With MS2, we obtain for a sheet of SnI2 (at the lattice parameters of GeI2) an electron band mass of 0.27 m₀. With BLYP, we obtain for In2Ga3AlN6 (Cm, #8) ((100) biaxial strain, ε = -0.75%) an electron band mass of 0.13 m₀. With PBE+D3(BJ), we obtain for BiS2 (C2/m, #12) an electron band mass of 0.36 m₀. Calculations on Sr3TeO6 (R-3, #148) with LDA+U yield an electron band mass of 0.45 m₀. Calculations on ordered W0.5Mo0.5SSe (P-3m1, #164) (-0.5% strain applied along the [1-100] axis) with PBE+D3(BJ) (remark: doubtful) yield an electron band mass of 0.63 m₀. With LDA, we obtain for rock-salt RbBr (Fm-3m) (+3% biaxial strain in the (110) plane) an electron band mass of 0.34 m₀. With LDA, we obtain for InAlO3 (R3, #146) an electron band mass of 0.28 m₀. With r2SCAN, we obtain for a sheet of GaSe an electron band mass of 0.17 m₀.